Calculated properties

kagome FeSn [P6/mmm, No. 191], (20-21)-oriented surface by DFT-r2SCAN -> specific surface energy 1.11 J/m^2